Simulation summary

| crystal | space group | case | functional | remark | highest phonon wavenumber at q = 0 (without LO–TO splitting) [1/cm] |
|---|---|---|---|---|---|
| orthorhombic SnNiTi5Ge | Amm2, orthorhombic | - | PET-OMat-S (machine-learned potential) | without LO-TO splitting | 285 |
| orthorhombic AlGa2PAs2 | Imm2, orthorhombic | (001)-plane biaxial strain: -1% | PBE | without LO-TO splitting | 409 |